First-principles data

## α-quartz GeO2 in P3121, vacancy of Ge, charge -3, spin 1/2, about C1 symmetry, nucleus: O with 2 Ge at 1.74 to 1.75 Å, 2.95 Å from the atom with the most spin
r²SCAN on HSE06 geometries results
remark: this charge is never the stable one
¹⁷O C_Q: -7.20 MHz
local spin population from Voronoi analysis: 0.015 electrons

## monoclinic HfO2 in P2_1/c, #14, Mg_Hf, charge -1, spin 1/2, about C1 symmetry, nucleus: Mg with 6 O at 2.02 to 2.25 Å, part of the defect, 2.17 Å from the atom with the most spin
PBEsol on HSE06 geometries results
remark: this charge is never the stable one
²⁵Mg quadrupolar coupling constant C_Q: 3.82 MHz
local spin population from Voronoi analysis: -0.003 electrons

## gas-phase dissociative ionization e⁻ + SiMe3(Me-amd) → SiMe2(Me-amd)⁺ + CH3 + 2 e⁻, Me-amd: N,N'-dimethylacetamidinato
PBE0-D3(BJ)//ωB97X-D3(BJ) results
remark: not checked against measurements
E_th (thermochemical, 0 K): 7.45 eV

## a-In–Ga–Zn–O with cation ratio In:Ga:Zn = 1:1:2, O atom (neighbours Zn at 1.94 Å (which has 4 O), Zn at 1.97 Å (4 O), In at 2.17 Å (6 O)), defect-free, melt-quenched sample 1, broadened by 1 eV, energy scale aligned to the experimental peak of ZnO
r²SCAN with a full core hole results
remark: not checked against measurements; a learned potential made the glass
X-ray absorption cross-section σ at O K-edge peak 1 of 3: 0.94 Mb
O K-edge XAS peak cross-section (peak 2 of 3): 0.74 Mb
photoabsorption cross-section σ at the 3rd of 3 O K-edge peaks: 0.43 Mb

## thermal ALD of Ru on Ru(0001) from Ru(CH2CHCHCH2)(CO)3, then CH3OH, doses: 10 Pa for 2 s then 100 Pa for 10 s, with 5 s purges
a mean-field microkinetic model on r²SCAN+rVV10//rev-vdW-DF2 (worse than guessing on published processes) results
remark: this model missed its lab check; the precursor already loosens a ligand as it lands; the model has no sink for the precursor's carbon, so any that stays limits growth; no growth of Ru, with solid C favoured; that may be false, as this functional puts deposition too far uphill; not yet steady
net growth per cycle (GPC) of Ru at 100 °C: 0.00 atoms/nm²

## β-SiC, La diffusing interstitially, path: the lowest for long-range travel, charge +3
DFT-HSE06 results
remark: not checked against measurements
lowest principal value of the elastic dipole difference, saddle point minus orientation-averaged ground state (positive = expansive): -17.1 eV
ΔP_2 (ΔP_1 ≤ ΔP_2 ≤ ΔP_3), principal values of the saddle-point elastic dipole minus the orientation-averaged ground-state dipole, positive = expansive: 7.5 eV
ΔP_max, largest principal elastic dipole of the transition state after subtracting the orientation-averaged ground-state dipole (positive for dilatation of the crystal): 11.3 eV

## gas-phase reaction TiCp2(NH2)2 → TiCp2(NH2) + NH2
a collision-limit estimate on CCSD(T)//PBE0-D3(BJ) results
remark: not checked against measurements
log10(k∞,max/s⁻¹) at 200 °C: -7.6
log10(k∞,max/s⁻¹) at 300 °C: -3.1
log10(k∞,max/s⁻¹) at 400 °C: 0.0

## zinc-blende ZnSe in F-43m, interstitial Fe
DFT-HSE06 results
remark: a lower state may be missing; less sure for a partly filled d or f shell; the host's gap may be too narrow; this method missed its lab check
charge-state transition level (+/2+) referenced to the VBM: 1.10 eV
charge-state transition level (+/2+) under the CBM: 1.32 eV

## unsupported 8-cation-layer ZrO2 (010) slab cleaved from the monoclinic P21/c phase, unpassivated
r²SCAN+rVV10 results
remark: not checked against measurements
effective co-ordination number of cation layer 1, counting inwards from each face and averaging the two: 5.2
effective co-ordination number of cation layer 2, counting inwards from each face and averaging the two: 6.5
effective co-ordination number of cation layer 3, counting inwards from each face and averaging the two: 6.6
effective co-ordination number of cation layer 4, counting inwards from each face and averaging the two: 6.7

## amorphous In2O3, In atom (bonded to 5 O; 3.13 Å from the defect) at interstitial H (charge -1; as a hydroxyl; nearest metals In at 2.7 Å, In at 2.7 Å, In at 2.8 Å, In at 3.0 Å and In at 3.1 Å)
LAK on r²SCAN geometries results
remark: such values missed their lab check, which had only other elements; a learned potential made the glass; it may ionize in a larger cell; metals trap two of the electrons, and in HSE06 such forms are almost never as stable as charge +1
C_Q (e²qQ/h) of ¹¹⁵In: 150 MHz

## gaseous ZnFBr, name: bromofluorozinc
ωB97M-V//ωB97X-D3(BJ) results
remark: not checked against measurements
IE_ad: 11.10 eV
vertical electron affinity (VEA): 0.26 eV
AEA: 1.07 eV
vertical photodetachment energy of the anion: 2.28 eV

## gaseous Ta(NEt)I3⁻, doublet, anion of: (ethylimido)triiodotantalum
ωB97X-D3(BJ) results
d(Ta–N): 1.763 Å
shortest centre–ligand Ta–I bond distance: 2.701 Å
longest Ta(center)–I(ligand) distance: 2.715 Å
I-Ta-I bond angle (min.): 96 °
maximum I–Ta–I valence angle: 116 °
θ_min(I–Ta–N): 107 °

## bimolecular gas-phase exchange Si(OCH3)4 + BH3 → SiH(OCH3)3 + BH2OCH3
ωB97X-D3(BJ) results
ΔS_r(T = 298 K, P = 1 bar): 34.1 J/(mol K)
vibrational zero-point term in Δ_rH: 7.8 kJ/mol

## a-In–Ga–Zn–O with cation ratio In:Ga:Zn = 1:3:2, O atom (bonded to 1 Ga and 3 Zn; 1.96 Å from the defect) at an O vacancy holding one H (charge -1; as H on metal; the missing O was bonded to 1 In, 1 Ga and 2 Zn; nearest metals Ga at 1.5 Å, Zn at 1.9 Å, Zn at 2.6 Å, In at 2.7 Å and Ga at 3.6 Å)
DFT-r2SCAN results
remark: not checked against measurements; a learned potential made the glass; it may ionize in a larger cell; metals trap two of the electrons, and in HSE06 such forms are almost never as stable as charge +1; without the cell's charged background, about 0.2 eV higher per unit of positive charge; with the core hole its sign may differ
initial-state O 1s core-level shift (CLS) from the mean O binding energy in the defect-free film: -0.53 eV
O 1s binding energy shift in the initial-state approximation, relative to the same atom without the defect: -0.10 eV

## one manganese atom on a free-standing, defect-free graphene sheet
HSE06+rVV10 on r²SCAN+rVV10 geometries results
remark: not checked against measurements; assumes that the spin changes freely
out-of-plane migration barrier through the layer from the landing site: 9.26 eV

## a-In–Ga–Zn–O with cation ratio In:Ga:Zn = 3:1:2, Ga atom (with a share of the trapped electrons; neighbours O at 1.82, 1.94 and 1.96 Å; nearest metal Zn at 2.42 Å; 1.76 Å from the defect) at an O vacancy (charge 0; the missing O was bonded to 1 In, 1 Ga and 2 Zn; nearest metals Ga at 1.8 Å, Zn at 1.9 Å, Zn at 2.4 Å, In at 2.5 Å and In at 3.4 Å)
DFT-r2SCAN results
remark: such values missed their lab check; a learned potential made the glass
C_Q(⁷¹Ga): 19.9 MHz
η_Q: 0.60